Calculated properties

bare NiAl(110), Si atom (bonded to 4 I) of intact adsorbed SiI4, coverage 1.08 per nm² by PBEsol ΔSCF on r²SCAN+rVV10 geometries (remark: not checked against measurements; at best metastable, as a reacted form is lower; a charge-transfer final state, so the main line may lie higher) => EB(Si 2p3/2) + Φ(adsorbate-free surface) − EB(Si 2p3/2 of Si bonded to 4 I in gas-phase SiI4) -2.64 eV
bare Cu(111) surface, Si atom (bonded to 2 N and 2 C) of intact adsorbed SiMe2(NMe2)2, adsorbate coverage of 1.14 per nm² by RPBE ΔSCF on r²SCAN+rVV10 geometries (remark: not checked against measurements; the hole is probably overscreened in this small cell) => core-level Si 2p3/2 binding-energy shift (relative to Si bonded to 2 N and 2 C in gaseous SiMe2(NMe2)2, after adding the adsorbate-free surface's work function) 0.54 eV
Ir(111), with a quarter layer of O in fcc hollows (2×2), Si atom (bonded to 3 N and H) of intact adsorbed SiH(NMe2)3, coverage 0.98 per nm² by PBEsol ΔSCF on r²SCAN+rVV10 geometries (remark: not checked against measurements; at best metastable, as a reacted form is lower) => core-level Si 2p3/2 binding-energy shift (relative to Si bonded to H and 3 N in gaseous SiH(NMe2)3, after adding the adsorbate-free surface's work function) 0.53 eV
0.25 ML O(hcp)/Ru(0001)-(2×2), Si atom (in H4NSi3; bonded to H and N, and to O and 2 Ru of the surface; one of 2 alike) of reacted trisilylamine (split into H4NSi3 (on O and Ru) and 5 × H (on Ru)), adsorbate coverage of 0.99 per nm² by RPBE ΔSCF on r²SCAN+rVV10 geometries (remark: not checked against measurements; other products may be lower) => shift in Si 2p3/2 binding energy from that of Si bonded to 3 H and N in SiH3(NSi2H6) vapor, after adding the surface's pre-adsorption work function -1.12 eV
bare Mo(110) surface, Si atom (bonded to H and 3 Cl) of intact adsorbed SiHCl3, adsorbate coverage of 0.89 per nm² by RPBE ΔSCF on r²SCAN+rVV10 geometries (remark: not checked against measurements; at best metastable, as a reacted form is lower) => Si 2p3/2 binding energy plus the adsorbate-free surface's work function, minus the 2p3/2 binding energy of Si bonded to H and 3 Cl in gas-phase SiHCl3 -2.07 eV
bare W(110) surface, Si atom (in ClSi; bonded to Cl, and to 4 W of the surface) of reacted SiCl4 (split into ClSi (on W) and 3 × Cl (on W)), adsorbate coverage of 0.88 per nm² by PBEsol ΔSCF on r²SCAN+rVV10 geometries (remark: not checked against measurements; other products may be lower) => EB(Si 2p3/2) + Φ(adsorbate-free surface) − EB(Si 2p3/2 of Si bonded to 4 Cl in gas-phase SiCl4) -5.54 eV
pristine (001) facet of C54-type TiSi2, Si atom (bonded to 3 H and N; one of 2 alike) of intact adsorbed trisilylamine, adsorbate coverage of 0.64 per nm² by PBEsol ΔSCF on r²SCAN+rVV10 geometries (remark: not checked against measurements; the thin slab distorts; the surface is metastable, as it has a lower form; at best metastable, as a reacted form is lower; a bond of the surface opens) => shift in Si 2p3/2 binding energy from that of Si bonded to 3 H and N in SiH3(NSi2H6) vapor, after adding the surface's pre-adsorption work function -1.93 eV
amorphous InGaZnO4 with 6.9 OH per nm², Si atom (in Cl5Si2; bonded to 2 Cl and Si, and to O of the surface) of the adsorbed product of the step O-H* + Si2Cl6 → O-Si(SiCl3)Cl2* + HCl (SiCl3 = trichlorosilyl), coverage 0.86 per nm² by PBEsol ΔSCF on r²SCAN+rVV10 geometries (remark: not checked against measurements; one small patch, and a learned potential made the glass; the surface is metastable, as it has a lower form; the product may have lower forms) => Si 2p3/2 binding energy shift relative to Si bonded to 3 Cl and Si in gas-phase Si2Cl6 -1.86 eV
bare RuAl(110), Si atom (in C2H6Si; bonded to 2 C, and to 2 Ru of the surface) of reacted SiHMe3 (split into C2H6Si (on Ru), H (on Ru) and CH3 (on Ru)), coverage 1.00 per nm² by RPBE ΔSCF on r²SCAN+rVV10 geometries (remark: not checked against measurements; other products may be lower) => core-level Si 2p3/2 binding-energy shift (relative to Si bonded to H and 3 C in gaseous SiHMe3, after adding the adsorbate-free surface's work function) -1.93 eV
hydroxylated α-cristobalite SiO2(101) (single silanols, 4.9 OH/nm²), Si atom (in Cl4HOSi2; bonded to O, Cl and Si, and to O of the surface) of the adsorbed product of the step O-Si(SiCl3)Cl2* + H2O → O-Si(SiCl3)Cl(OH)* + HCl (earlier: Si2Cl6 binds at O-H and loses Cl as HCl; SiCl3 = trichlorosilyl), adsorbate coverage of 0.61 per nm² by PBEsol ΔSCF on r²SCAN+rVV10 geometries (remark: not checked against measurements; the product may have lower forms) => Si 2p3/2 binding energy shift relative to Si bonded to 3 Cl and Si in gas-phase Si2Cl6 -0.89 eV
pristine p(2×2)-reconstructed Si(100) with buckled dimers, Si atom (in ClSi; bonded to Cl, and to 3 Si of the surface) of reacted SiCl2 (split into ClSi (on Si) and Cl (on Si)), adsorbate coverage of 0.85 per nm² by PBEsol ΔSCF on r²SCAN+rVV10 geometries (remark: not checked against measurements; other products may be lower) => Si 2p3/2 core-level shift with respect to Si bound to 2 Cl atoms in gaseous SiCl2 -3.70 eV
bare Rh(111) surface, Si atom (in C4H13NSi2; bonded to N and 3 C) of reacted SiMe3(NHSiMe3) (split into C4H13NSi2 (on Rh) and 2 × CH3 (on Rh)), adsorbate coverage of 1.01 per nm² by RPBE ΔSCF on r²SCAN+rVV10 geometries (remark: not checked against measurements; other products may be lower; the hole is probably overscreened in this small cell) => core-level Si 2p3/2 binding-energy shift (relative to Si bonded to N and 3 C in gaseous SiMe3(NHSiMe3), after adding the adsorbate-free surface's work function) 0.06 eV
clean monoclinic ZrO2(-111) slab, Si atom (in C3H9Si; bonded to 3 C, and to O of the surface) of the adsorbed product of the step SiMe3(NMe2) → SiMe3* + NMe2*, adsorbate coverage of 0.75 per nm² by HSE06 ΔSCF on r²SCAN+rVV10 geometries (remark: not checked against measurements; the product may have lower forms) => Si 2p3/2 core-electron binding energy shift (ΔCEBE) from Si attached to N and 3 C in an isolated Me3SiNMe2 molecule 0.07 eV
clean AlN(10-10) slab, Si atom (in C4H12NSi; bonded to 2 C and N, and to N of the surface) of reacted SiMe3(NMe2) (split into C4H12NSi (on Al and N) and CH3 (on Al)), adsorbate coverage of 1.08 per nm² by PBEsol ΔSCF on r²SCAN+rVV10 geometries (remark: not checked against measurements; other products may be lower) => Si 2p3/2 core-electron binding energy shift (ΔCEBE) from Si attached to N and 3 C in an isolated Me3SiNMe2 molecule 0.39 eV
bare (0001) β-Si3N4, Si atom (in C3H8Si; bonded to 3 C, and to N of the surface) of reacted SiMe3Cl (split into C3H8Si (on N and Si), H (on N) and Cl (on Si)), adsorbate coverage of 0.67 per nm² by PBEsol ΔSCF on r²SCAN+rVV10 geometries (remark: not checked against measurements; the surface is metastable, as it has a lower form; other products may be lower) => Si 2p3/2 core-electron binding energy shift (ΔCEBE) from the Si site with 3 C and one Cl as bonded neighbours in an isolated SiMe3Cl molecule -0.76 eV
a-Al2O3 functionalized with OH at 7.2 groups/nm², Si atom (bonded to 2 H, and to O of the surface) of intact adsorbed SiH2, adsorbate coverage of 0.90 per nm² by r²SCAN ΔSCF on r²SCAN+rVV10 geometries (remark: not checked against measurements; one small patch, and a learned potential made the glass; the surface is metastable, as it has a lower form; at best metastable, as a reacted form is lower; a bond of the surface opens) => Si 2p3/2 core-level shift with respect to Si bound to 2 H atoms in gaseous SiH2 -3.17 eV, Si 2p3/2 initial-state shift vs. Si bound to 2 H in SiH2(g) -1.17 eV, Si 2p3/2 final-state shift (screening part only) vs. Si bonded to 2 H in SiH2(g) -2.00 eV
clean TiN(100) slab, Si atom (in ClH2Si; bonded to 2 H and Cl, and to Ti of the surface) of reacted SiH2Cl2 (split into ClH2Si (on Ti) and Cl (on Ti)), adsorbate coverage of 0.86 per nm² by RPBE ΔSCF on r²SCAN+rVV10 geometries (remark: not checked against measurements; other products may be lower) => Si 2p3/2 XPS chemical shift vs. Si bonded to 2 H and 2 Cl in SiH2Cl2 vapor with the adsorbate-free surface's work function added -5.90 eV
surface-hydroxylated m-HfO2(-111) (2.3 OH_t and 2.3 OH_br per nm²), Si atom (bonded to 4 O, and to 2 O of the surface) of intact adsorbed Si(OEt)4, adsorbate coverage of 0.76 per nm² by PBEsol ΔSCF on r²SCAN+rVV10 geometries (remark: not checked against measurements) => core-level Si 2p3/2 binding-energy shift (relative to Si bonded to 4 O in gaseous Si(OEt)4) -0.17 eV
CoSi2(111) without adsorbates, its outer trilayer consisting of one Co plane between two Si planes, Si atom (bonded to 3 H and N; one of 3 alike) of intact adsorbed trisilylamine, adsorbate coverage of 0.91 per nm² by r²SCAN ΔSCF on r²SCAN+rVV10 geometries (remark: not checked against measurements; at best metastable, as a reacted form is lower) => shift in Si 2p3/2 binding energy from that of Si bonded to 3 H and N in SiH3(NSi2H6) vapor, after adding the surface's pre-adsorption work function -0.71 eV, initial-state part of the Si 2p3/2 shift (relative to Si bonded to 3 H and N in gaseous SiH3(NSi2H6), after adding the adsorbate-free surface's work function) 1.49 eV, final-state (screening) part of the Si 2p3/2 shift (relative to Si bonded to 3 H and N in gaseous SiH3(NSi2H6), after adding the adsorbate-free surface's work function) -2.20 eV
bare Al(111) surface, Si atom (in C2H6Si; bonded to 2 C, and to 2 Al of the surface) of the adsorbed product of the step SiMe3* → SiMe2* + Me* (earlier: SiMe3(NMe2) dissociates at its bond to NMe2), adsorbate coverage of 0.91 per nm² by r²SCAN ΔSCF on r²SCAN+rVV10 geometries (remark: not checked against measurements; the product may have lower forms) => core-level Si 2p3/2 binding-energy shift (relative to Si bonded to N and 3 C in gaseous SiMe3(NMe2), after adding the adsorbate-free surface's work function) -2.68 eV, initial-state part of the Si 2p3/2 shift (relative to Si bonded to N and 3 C in gaseous SiMe3(NMe2), after adding the adsorbate-free surface's work function) 0.49 eV, final-state (screening) part of the Si 2p3/2 shift (relative to Si bonded to N and 3 C in gaseous SiMe3(NMe2), after adding the adsorbate-free surface's work function) -3.17 eV
hydroxylated (111)-oriented MgO slab with 13.1 bridged OH groups per nm², Si atom (bonded to 4 Cl, and to O of the surface) of intact adsorbed SiCl4, adsorbate coverage of 1.09 per nm² by r²SCAN ΔSCF on r²SCAN+rVV10 geometries (remark: not checked against measurements; a bond of the surface opens) => Si 2p3/2 core-level shift with respect to Si bound to 4 Cl atoms in gaseous SiCl4 -3.87 eV, Si 2p3/2 initial-state shift vs. Si bound to 4 Cl in SiCl4(g) -2.88 eV, Si 2p3/2 final-state shift (screening part only) vs. Si bonded to 4 Cl in SiCl4(g) -0.99 eV